First-principles data

We ran HSE06 hybrid DFT on an O vacancy with added Cl near the interface of monoclinic HfO2(001) on amorphous SiO2 (distance to interface 1 = 0.7 Å, in m-HfO2) (remark: one site in one model; shallow levels aren't counted; the defect moves or rebonds away from this site) and found that its stable charge with the Fermi level at the VBM of monoclinic HfO2 is 1 e and its stable charge with the Fermi level at the CBM of monoclinic HfO2 is -1 e.